Computed values

As2O3 (C2) by r²SCAN+rVV10 -> convex hull distance ΔE$_{hull}$ 15 meV per atom, cohesive energy E$_c$ 4.22 eV per atom, ρ$_{calc}$ 3.98 g cm⁻³ [experiment: As2O3 (arsenolite, Fd-3m): density = 3.865 g/cm³ (X-ray density); As2O3 (phase not stated): cohesive energy = 4.16 eV per atom (heats of formation)]
CaSnSb2 (I4/mcm) by DFT-HSE06 -> calculated electronic band gap 0.0 eV
BaSrMnS3 (Pnma) by r²SCAN+rVV10 -> E$_f$ -2.0 eV per atom
ZnSeBr (P2/m) by r²SCAN+rVV10 shifted to the HSE06 gap -> index of refraction at 589 nm for light polarized 33° from the c-axis 2.19, real part of the refractive index for E ∥ b at 589 nm 2.23, n(589 nm) at 47° from the a axis 2.42
Sc$_4$SiTe (C2/c) by DFT-r2SCAN -> electric field gradient (EFG) V$_{zz}$ at silicon nuclei 4.69 ×10²¹ V/m², EFG asymmetry parameter η at the Si site 0.03, electric field gradient (EFG) V$_{zz}$ at tellurium nuclei -7.90 ×10²¹ V/m², EFG asymmetry parameter η at the Te site 0.59
CaAgAl$_4$ (Cmcm) by DFT-r2SCAN -> interband imaginary permittivity ε″ at 3 eV 15, interband imaginary permittivity ε″ at 5 eV 3.8
Pd6Sn2S (P-62m) by DFT-r2SCAN -> cell volume per atom 16 Å^3/atom
CsLiCdF$_4$ (P2$_1$/m) by DFT-HSE06 -> calculated electronic band gap 6.6 eV